Simulation summary

Formula & Symmetry & Theory & net magnetization [μB per atom] \\
\hline
Fe3RhPtGa & Imm2 & r2SCAN meta-GGA & 1.62 \\